Simulation summary

Task: estimate the PBE result for IrO₈Ru₃ in Cmmm (-1% equibiaxial strain in (010)).
Answer: density of electronic states g(E) within roughly 0.4 eV on either side of the Fermi level 0.573 states/eV per atom, energy relative to the unstrained structure 4.661 meV atom⁻¹ and average in-plane stress (σxx + σyy)/2 (tensile > 0) -6.748 GPa

Task: estimate the PW91 result for IrRu₆ in P3̄m1 (pressurized to 6 GPa).
Answer: density of electronic states g(E) within roughly 0.4 eV on either side of the Fermi level 0.867 states/eV per atom